Computed values

Calculations on VIr3 (space group P63/mmc) with r2SCAN (remark: without LO-TO splitting) yield a top optical phonon of 233 cm⁻¹. With MACE-MPA-0 (machine-learned potential), we obtain for Al₃PtY₂ (space group No. 166) (remark: without LO-TO splitting) a top optical phonon of 330 cm⁻¹. Calculations on CdMnTe₂ (space group No. 25) with MACE-MPA-0 (machine-learned potential) (remark: not the ground state; without LO-TO splitting) yield a top optical phonon of 177 cm⁻¹. Calculations on AgAl (space group No. 62) with PET-OMat-S (machine-learned potential) (remark: without LO-TO splitting) yield a top optical phonon of 324 cm⁻¹.